Calculations on SnWS4 in Pmma, no. 51 (under uniaxial strain of +0.5% in the [010] direction) with r²SCAN+rVV10 (remark: doubtful: it relaxed to a cell whose proportions differ from the given one's by over 8%) yield a mean density of states in a window of roughly ±0.4 eV centred on EF of 0.287 states/eV per atom, a strain energy of 0.201 meV atom⁻¹ and a tension-positive uniaxial stress of 0.732 GPa. With r²SCAN, we obtain for AgCu4As3S4 in Pm (at 2 GPa) a mean density of states in a window of roughly ±0.4 eV centred on EF of 0.298 states/eV per atom. Calculations on AlCo in R-3m, no. 166 (collinear AFM, moments changing sign from one (10-11) plane to the next) with GGA-PBEsol yield a mean density of states in a window of roughly ±0.4 eV centred on EF of 1.044 states/eV per atom, a largest atomic spin magnetic moment of 0.000 μB and a ΔE vs. the FM-initialized calculation of 8.69 meV per Co atom. Calculations on VNb4TiN6 in Pmm2, no. 25 with LDA yield a mean density of states in a window of roughly ±0.4 eV centred on EF of 0.533 states/eV per atom.